DFT results

* ordered ScAuSn0.5Ge0.5 (space group P-4m2): mBEEF (remark: doubtful: it includes the strain energy of another functional's geometry) energy relative to the composition-weighted average of ScAuSn and ScAuGe in their F-43m forms 12.30 meV per atom